Calculated properties

Within HSE, AlSnS2 (R-3m) is found to have a theoretical VBM–CBM gap of 0.00 eV.
Within r²SCAN, NaSr2AcTe2Se2 (P2/m) is found to have a length of lattice vector a of 7.960 Å, a lattice parameter b of 4.555 Å, a unit-cell parameter c of 8.002 Å, a D_calc of 5.138 g/cm³, a mean nearest-neighbour (NN) spacing of 3.179 Å and a lattice angle β of the conventional cell of 110.9 °.
Cd3N (P-6m2) was studied in DFT-LDA, where its theoretical VBM–CBM gap equals 0.00 eV.
Within HSE, CaScZn4 (Pmmm) (+1% equibiaxial strain in (001)) is found to have an average volume per atom of 19.7 Å^3/atom.